Task: estimate the ωB97X-D3(BJ) result for the gas-phase addition W((CH3)3CN)2(N(CH3)2)2 + HCl → W((CH3)3CNH)((CH3)3CN)(N(CH3)2)2Cl.
Answer: Hirshfeld charge on the W in the product 0.66 e